Within RPBE on r2SCAN geometries, Mo diffusion via vacancies in Ir1 O2 (space group P4$_2$/mnm, tetragonal) (substituting for Ir, as a complex with a vacant Ir site) (remark: not checked against measurements) is found to have an E$_b$(solute–vacancy), with E$_b$ > 0 for attraction of 1.53 eV.
A Mn dopant on a Ga site in zinc-blende GaAs (charge 0, spin 2, about C3v symmetry, nucleus: Ga with 4 As at 2.45 to 2.46 Å, 4.0 Å from the atom with the most spin, mean of 3 alike) was studied in DD-PBE0 on HSE06 geometries (remark: the isotropic part lacks core polarization), where its ⁶⁹Ga isotropic hyperfine coupling equals 17.1 MHz and its ⁶⁹Ga anisotropic hyperfine parameter b (A∥ = a + 2b) equals -0.12 MHz.
Within optB88-vdW//rev-vdW-DF2, the reaction CH3CH2OH* → CH3CH2O* + H* on Rh(111) precovered with 2.5 Me-amd per nm² (1.57 nm² cell, Me-amd: N,N'-dimethylacetamidinate) (remark: the same calculation in rev-vdW-DF2 missed its lab check on clean surfaces' barriers; it binds differently on the clean surface; the clean surface's cell may differ in width) is found to have a transition-state destabilisation relative to the clean surface, both energies referenced to the gas (positive = less stable) of -0.22 eV.
a free-standing (111) film of 6 cation layers cut from monoclinic (P21/c) HfO2 (bare, doped with 1 Al for Hf and 1 interstitial H per 49 Å² cell, dopants in the outermost cation layer) was studied in r2SCAN+rVV10 (remark: not checked against measurements; the k-mesh can miss a band edge), where its IE (dopant-side face) equals 6.65 eV, its far-side ionization potential (IP) equals 7.18 eV, its E$_{EA}$ at the dopant-side face equals 2.18 eV, its depth of the conduction band minimum below the vacuum level of the far face equals 2.71 eV and its computed band gap (counting any surface states) equals 4.47 eV.
Within HSE06, an Y dopant on a Hf site in ordered Hf$_{0.5}$Zr$_{0.5}$O$_2$ (space group Pc, monoclinic) (polar orthorhombic phase, Hf and Zr in alternate (001) planes, charge +1, spin 1, about C1 symmetry, nucleus: O with 2 Zr at 2.11 to 2.16 Å, 1 O at 2.29 Å and 1 Y at 2.35 Å, 4.38 Å from the atom with the most spin) (remark: a lower, rearranged state exists; the defect's images may have set the spin's place) is found to have a ¹⁷O HFC principal value A$_{ii}$ (lowest in magnitude) of 14.6 MHz, a ¹⁷O HFC principal value A$_{ii}$ (second largest in magnitude) of 15.4 MHz, an oxygen-17 hyperfine interaction tensor eigenvalue farthest from zero of -114 MHz and a core-polarization contribution to the ¹⁷O isotropic hyperfine coupling constant of 37.0 MHz.
(001)-oriented polar orthorhombic ZrO$_2$ (space group Pca2_1) between short-circuited titanium-terminated TiN(111) electrodes (8 cation planes thick, rock-salt TiN strained to fit the film, abrupt single-domain model, polarization counted from cubic fluorite, with 1 O added for each outermost cation at its top interface, at the top electrode) was studied in PBEsol with a finer k-mesh on r2SCAN+rVV10 geometries (remark: the same calculation in r2SCAN+rVV10 missed its lab check; includes any change in the interface's bonding), where its change in electron barrier height on polarisation reversal (pointing away from the electrode minus towards it) equals 0.11 eV.
the dissociation of adsorbed N$_2$H$_4$ into 2 adsorbed NH$_2$ on Ru(10$\bar{1}$5) with 5.9 preadsorbed C$_2$H$_5$ per nm² (surface cell area 1.35 nm²) was studied in harmonic transition-state theory on RPBE//rev-vdW-DF2 (remark: the layer has a lower arrangement that the search missed; the layer rearranges into a higher form than its reference, and a lower one may exist; the search may have missed a lower arrangement of the layer; any barrier to entering the layer is left out), where its common logarithm of the reaction probability per surface collision from the gas phase at 300 °C, layer blocking not included equals -12.2.
A surface Si atom (bonded to 4 N; 0.6 Å below the adsorbate-free surface's top heavy atom) beside reacted MoF6 (split into F3Mo (on N) and 3 × F (on Si)) on clean β-Si$_3$N$_4$(0001) surface (coverage 0.67 × 10¹⁴ cm⁻²) was studied in r2SCAN+rVV10 (remark: the surface is metastable, as it has a lower form; other products may be lower), where its shortest Si-N bond distance equals 1.69 Å and its longest Si–N bond length equals 1.93 Å.
A Ca dopant on an Al site neighboring a F dopant on an O site in α-Al$_2$O$_3$ (space group R$\bar{3}$c, rhombohedral) (charge -1, spin 1/2, about C1 symmetry, nucleus: O with 4 Al at 1.86 to 2.02 Å, 2.02 Å from the atom with the most spin) was studied in HSE06 (remark: this charge is never the stable one), where its ¹⁷O isotropic hyperfine coupling constant equals -61.1 MHz, its A$_{dip}$(¹⁷O) (A∥ = A$_{iso}$ + 2A_dip) equals -4.84 MHz, its ¹⁷O quadrupole coupling constant equals 2.37 MHz, its quadrupole asymmetry parameter equals 0.45, its local spin population from Voronoi analysis equals 0.037 electrons and its l = 0 projected spin population in the atom's PAW sphere equals 0.006 electrons.
A Ta dopant on a Hf site neighboring an Y dopant on a Hf site in ferroelectric orthorhombic HfO$_2$ (most stable configuration of each charge state) was studied in r2SCAN (remark: not checked against measurements), where its defect relaxation volume in charge state +1 at E$_F$ = E$_{VBM}$ equals 4.4 Å3 and its relaxation volume ΔV$_{rel}$ of the +1 charge state, Fermi energy at the conduction band edge equals 6.2 Å3.
Within LAK on r2SCAN geometries, an O atom (bonded to 2 In and 3 Zn; 2.96 Å from the defect) at an O vacancy with one H 2.9 Å away (charge -1; as H on metal; the missing O was bonded to 1 In and 3 Zn; the metals nearest to the vacant site are Zn at 1.5 Å, Zn at 1.6 Å, Zn at 1.9 Å, In at 2.7 Å and In at 2.9 Å) in amorphous In-Zn-O with In:Zn = 1:2 (remark: such values missed their lab check; a learned potential made the glass; metals trap two of the electrons, and in HSE06 such forms are almost never as stable as charge +1) is found to have a ¹⁷O quadrupole coupling C_Q (eQV_zz/h) of -1.28 MHz.
An In atom (bonded to 5 O; 2.85 Å from the defect) at interstitial H (charge -1; as H on metal; nearest metals In at 1.8 Å, In at 2.1 Å, In at 2.8 Å, In at 2.9 Å and In at 3.5 Å) in amorphous In-Ga oxide (In:Ga = 3:1) was studied in r2SCAN (remark: such values missed their lab check, which had only other elements; a learned potential made the glass; usually not the lowest form at this charge), where its C_Q (e²qQ/h) of ¹¹⁵In equals 178 MHz and its η (EFG) equals 0.64.
a ferroelectric o-phase (Pca21) HfO$_2$ (001) layer between two grounded Mo (110) contacts (8 cation planes thick, bcc Mo strained to fit the film, abrupt single-domain model, polarization counted from cubic fluorite, with 1/2 O added for each outermost cation at its top interface) was studied in PBEsol on r2SCAN+rVV10 geometries (remark: not checked against measurements), where its shift in the average of the top and bottom electron barriers on switching the polarization from down to up equals -0.30 eV and its ΔE (P$_{up}$ state minus P$_{down}$ state) equals -0.02 J/m².
Within PBEsol, an Al interstitial in zinc-blende GaSb (net charge +1 e) (remark: from a small supercell, whose images affect the defect strongly; the host's gap nearly or wholly closes in this functional) is found to have a k$_{stretch}$(Al–Ga) for the 4 nearest Ga atoms of 2.2 eV/Å² and a k$_{stretch}$(Al–Sb) for the 6 nearest Sb atoms of 1.2 eV/Å².
Within rev-vdW-DF2, the band of the scissor of CH2 bonded to two C (the higher in wavenumber of 2 such; one mode per cell) at the reacting site after the step Ru(EtCp)2 → C14H17Ru* + H* (Ru(EtCp)2 dissociates at a C-H bond of an ethyl's CH3) on Ir(111) covered by a quarter monolayer of fcc-hollow O in a (2×2) structure (cell area 1.0 nm²) (remark: not checked against measurements; the product may have lower forms) is found to have an infrared intensity I$_⊥$ (per cell, field perpendicular to the surface plane) of 0.3 km/mol.
Within r2SCAN+rVV10, the reaction 1/2 F2(g) → F(surface) on Nb(110) surface carrying 13.0 adsorbed fluorine atoms per nm², with no termination before adsorption (0.92 nm² surface cell) (remark: this method missed its lab check) is found to have a mean energy change of the reaction on going from zero to this coverage of -5.14 eV and an average ΔE of reaction over the coverage range from 9.8 per nm² to the present coverage of -5.14 eV.
Within HSE06 ΔSCF on r2SCAN+rVV10 geometries, a C atom (bonded to 2 H, N and C; C-N 1.51 Å, C-C 1.52 Å) of intact adsorbed Hf(NEt2)4 on amorphous SiO2 with 4.1 F per nm² (coverage 0.69 per nm²) (remark: not checked against measurements; one small patch, and a learned potential made the glass; the surface is metastable, as it has a lower form) is found to have a core-level C 1s binding-energy shift (relative to C bonded to 2 H, N and C in gaseous Hf(NEt2)4, a mean over 8 such atoms) of 1.11 eV.
Within ωB97M-V/C-PCM//B3LYP-D4, the breaking of the Ge-H bond by aqueous NH$_2$O⁻ in germanium modeled as the cluster GeH(GeH$_3$)$_2$-H (3 additional explicit water molecules, 1 M etchant, associative mechanism) (remark: this method missed its lab check; the change with temperature is unreliable; ωB97M-V's barriers for Ge and SiGe are far above those from measured etch rates) is found to have a log10(k$_{Eyring}$/s⁻¹) per bond at 80 °C with 1 mol/L etchant of -5.5.
Within r2SCAN, a Pt interstitial in B2 Ta1 (space group P6/mmm, hexagonal) (remark: not checked against measurements; the ideal crystal is unstable in this method; it pushes an atom of B off its site) is found to have a Pt defect formation energy (reference: elemental bulk Pt) of 6.47 eV.
Within rev-vdW-DF2, the SiH$_3$SiHSiH$_3$ adsorbate on a Sc/Si-terminated ScSi(010) slab (bulk axes c < a < b) (remark: this method missed its lab check) is found to have an E$_f$ (vs. SiH$_4$(g), H$_2$(g)) of -1.85 eV.
An O atom (bonded to 3 In and 1 Zn; 3.71 Å from the defect) at interstitial H (charge +1; as a hydroxyl; nearest metals In at 2.6 Å, In at 2.7 Å, In at 2.8 Å, In at 2.9 Å and In at 3.1 Å) in amorphous In-Zn oxide (In:Zn = 5:1) was studied in r2SCAN (remark: such values missed their lab check; a learned potential made the glass), where its ¹⁷O quadrupole coupling C_Q (eQV_zz/h) equals 3.14 MHz and its η (EFG) equals 0.32.
the gas-phase dissociative ionization e⁻ + Si(NH2)(NMe2)2 → Si(NH2)(NMe2) + NMe2⁺ (rearranged) + 2 e⁻ was studied in PBE0-D3(BJ)//ωB97X-D3(BJ) (remark: not checked against measurements), where its thermodynamic threshold (T = 0 K) equals 7.78 eV.
A Ga atom (bonded to 6 O; 3.67 Å from the defect) at interstitial H (charge -1; as a hydroxyl; nearest metals Ga at 2.4 Å, In at 2.7 Å, Ga at 3.0 Å, Ga at 3.3 Å and Ga at 3.4 Å) in amorphous multicomponent oxide with In, Ga and Zn cations in a mole ratio of 1:4:1 was studied in LAK on r2SCAN geometries (remark: such values missed their lab check; a learned potential made the glass; metals trap two of the electrons, and in HSE06 such forms are almost never as stable as charge +1; includes a lasting rearrangement of the glass), where its quadrupole interaction constant C_Q of the ⁷¹Ga nucleus equals 17.9 MHz.
Interstitial P in zinc-blende GaP (space group F-43m) (charge -1, C2 symmetry, local vibrational mode: the 3rd highest of 4 found about its light atoms, in a phonon gap) was studied in r2SCAN (remark: its lab check passed, but had no case like this), where its harmonic vibrational frequency equals 301 cm-1 and its harmonic frequency calculated in the 64-atom host supercell with one k-point equals 296 cm-1.
Within LAK on r2SCAN geometries, an O atom (bonded to 4 In; 3.84 Å from the defect) at an O vacancy with one H 4.4 Å away (charge -1; as H on metal; the missing O was bonded to 2 In and 2 Zn; the metals nearest to the vacant site are In at 1.8 Å, In at 2.0 Å, Zn at 2.2 Å, Zn at 3.2 Å and In at 3.5 Å) in amorphous In-Zn-O with In:Zn = 2:1 (remark: such values missed their lab check; a learned potential made the glass; the structure isn't a minimum in HSE06; it may ionize in a larger cell; metals trap two of the electrons, and in HSE06 such forms are almost never as stable as charge +1) is found to have a ¹⁷O quadrupole coupling C_Q (eQV_zz/h) of -2.58 MHz.
one C atom on free-standing pristine graphene was studied in r2SCAN+rVV10 (remark: bonds of the sheet break open; the atom probably desorbs more easily than it passes; changing places with one of the sheet's atoms may be far easier; changing places with one of the sheet's atoms is probably far easier), where its zero-point correction to the barrier for crossing the sheet from where the species lands equals 0.04 eV.
Within LAK on r2SCAN geometries, an O atom (bonded to 1 In and 3 Zn; 2.81 Å from the defect) at an O vacancy with one H 4.1 Å away (charge -1; as H on metal; the missing O was bonded to 1 In and 3 Zn; the metals nearest to the vacant site are In at 1.4 Å, Zn at 1.8 Å, Zn at 2.1 Å, Zn at 2.7 Å and Zn at 3.3 Å) in amorphous In-Zn-O with In:Zn = 1:3 (remark: such values missed their lab check; a learned potential made the glass; it may ionize in a larger cell; metals trap two of the electrons, and in HSE06 such forms are almost never as stable as charge +1) is found to have a ¹⁷O quadrupole coupling C_Q (eQV_zz/h) of 2.99 MHz.
A Ge dopant on an Al site neighboring an Al vacancy in 2H-AlN (charge +1, spin 3/2, about Cs symmetry, nucleus: Al with 4 N at 1.87 to 1.90 Å, 3.18 Å from the atom with the most spin, mean of 2 alike) was studied in r2SCAN on HSE06 geometries (remark: the isotropic part lacks core polarization), where its ²⁷Al Fermi contact coupling A$_{iso}$ equals -9.50 MHz and its ²⁷Al dipolar hyperfine coupling b (A$_∥$ = a$_{iso}$ + 2b) equals 0.23 MHz.
A Ni dopant on an Al site in Al1 Ir1 (space group Pm$\bar{3}$m, cubic) was studied in PBEsol on r2SCAN geometries (remark: not checked against measurements; may not be converged with the cell's size), where its dissolution energy of Ni with elemental bulk Ni and Al as reference states equals 1.45 eV.
gaseous TaF4(NiPr2) (name: (diisopropylamido)tetrafluorotantalum) was studied in binary-encounter-Bethe (BEB) theory on G0W0 levels//ωB97X-D3(BJ) (remark: not checked against measurements), where its total electron-impact ionization cross section at 10 eV equals 0.0183 Å², its total electron-impact ionization cross section at 12 eV equals 0.233 Å², its total electron-impact ionization cross section at 15 eV equals 1.55 Å², its total electron-impact ionization cross section at 20 eV equals 6.91 Å², its total electron-impact ionization cross section at 30 eV equals 15.7 Å² and its total electron-impact ionization cross section at 50 eV equals 23.9 Å².
ZrO$_2$ in the monoclinic P21/c phase, Al substituting on 3.12% of cation sites and Cl on 1.56% of anion sites (relaxed lattice parameters and positions (zero stress), one Zr$_{31}$AlO$_{63}$Cl SQS, no configurational averaging) was studied in r2SCAN+rVV10, where its mean Bader net atomic charge on aluminum equals 2.59 e, its mean Bader net atomic charge on zirconium equals 2.68 e, its mean Bader net atomic charge on oxygen equals -1.35 e and its mean Bader net atomic charge on chlorine equals -0.76 e.
A F dopant on a N site neighboring a Mn dopant on a Ga site in wurtzite GaN (space group P6$_3$mc, hexagonal) (charge +2, spin 2, about Cs symmetry, nucleus: Ga with 4 N at 1.93 to 1.98 Å, 3.13 Å from the atom with the most spin, mean of 2 alike) was studied in DD-PBE0 on HSE06 geometries, where its ⁶⁹Ga quadrupole coupling constant equals 13.1 MHz and its local spin population from Voronoi analysis equals 0.003 electrons.